Calculated properties

| formula | case | functional | remark | result |
|---|---|---|---|---|
| RuOF4 adsorbed on Ru(0001) precovered with 11.8 F per nm² | 1.02 nm² cell | optB88-vdW//rev-vdW-DF2 | the same calculation in rev-vdW-DF2 missed its lab check on clean surfaces | adsorption energy (negative if bound) -0.37 eV |
| BH3 on the (321) surface of molybdenum precovered with 7.2 chlorine atoms per nm² | supercell area of 1.11 nm² | rev-vdW-DF2 | this method missed its lab check on clean surfaces; the layer rearranges into a higher form than its reference, and a lower one may exist | adsorption energy (negative if bound) -2.35 eV; change in adsorption energy from the clean surface (positive if weaker) 0.53 eV |